Simulation summary

Calculations on gaseous Si2F6 (name: hexafluorodisilane) with PBE0-D3(BJ)//ωB97X-D3(BJ) (remark: this method's mean absolute error is over its lab check's limit) yield an adiabatic electron affinity of 0.71 eV.